ordered W0.5Mo0.5Pt (P4/mmm), neutral Mo vacancy, cell size N_atoms = 32; r2SCAN+SOC (remark: doubtful: the average over energy may be far from the value at the Fermi level itself, and can even change the other way); DOS within ~0.4 eV of E_F 0.694 states/eV per atom
LaScIn (P4/nmm), Sn substituting for In, 1 in every 8 substituted; SOGGA; DOS within ~0.4 eV of E_F 1.378 states/eV per atom
CrMnCoSi (F-43m), neutral Mn on the Si site, cell size N_atoms = 32; r²SCAN (remark: doubtful: the cells may be in different spin or electronic states, so their differences needn't come from the stated change); DOS within ~0.4 eV of E_F 0.502 states/eV per atom; degree of spin polarisation around E_F 25.85 %; net μ_spin per cell 42.94 μ_B; largest atomic spin magnetic moment 3.549 μ_B
Au3CuSn4 (P-3m1), Sb substituting for Sn (site 1 of 4), 1 in every 24 substituted; r²SCAN; DOS within ~0.4 eV of E_F 0.344 states/eV per atom